crystal & symmetry & case & experimental value & theory & remark & result \\
\hline
zinc blende indium arsenide & #216 & lithium interstitial defect, q = +1, n$_{def}$ = 1 × 10²⁰ cm⁻³, no scattering by free carriers & - & PBEsol (partly with r²SCAN force constants) + T-matrix and Boltzmann transport & the same calculation in r2SCAN missed its lab check on dopants that give free carriers; the defect's scattering is probably a little low; the host's gap nearly or wholly closes in this functional & lattice thermal conductivity κ$_{L}$ at 200 K 26.0 W/(m·K); lattice thermal conductivity κ$_{L}$ at 400 K 12.0 W/(m·K); lattice thermal conductivity κ$_{L}$ at 600 K 7.48 W/(m·K) \\
wurtzite BeO & P63mc & vacancy on Be's site, charge -2, no free-carrier scattering, 1e20 defects/cm³, averaged over directions & - & PBEsol (partly with r²SCAN force constants) + T-matrix and Boltzmann transport & the same calculation in r2SCAN missed its lab check on dopants that give free carriers; the defect's scattering is probably a little low; a lower structure may have been missed; this charge state may not be the stable one & lattice thermal conductivity κ$_{L}$ at 200 K 294 W/(m·K); lattice thermal conductivity κ$_{L}$ at 400 K 147 W/(m·K); lattice thermal conductivity κ$_{L}$ at 600 K 102 W/(m·K) \\
bixbyite indium(III) oxide & #206 & - & thermal conductivity 10 W/(m K) (300 K) & HSE06 (partly with r²SCAN force constants) + Boltzmann transport (3- and 4-phonon and isotope scattering) & not checked against measurements & lattice thermal conductivity κ$_{L}$ at 200 K 22.0 W/(m·K); lattice thermal conductivity κ$_{L}$ at 300 K 12.8 W/(m·K); lattice thermal conductivity κ$_{L}$ at 400 K 9.23 W/(m·K); lattice thermal conductivity κ$_{L}$ at 600 K 6.16 W/(m·K) \\
diamond (carbon) & - & aluminum interstitial defect, charge state +2, 1 unpaired electron, free-carrier scattering neglected, defect concentration 1 × 10²⁰ cm⁻³ & - & r²SCAN + T-matrix and Boltzmann transport & this method missed its lab check on dopants that give free carriers; leaves out scattering by the defect's spin or reorientation & lattice thermal conductivity κ$_{L}$ at 200 K 1170 W/(m·K); lattice thermal conductivity κ$_{L}$ at 400 K 421 W/(m·K); lattice thermal conductivity κ$_{L}$ at 600 K 342 W/(m·K) \\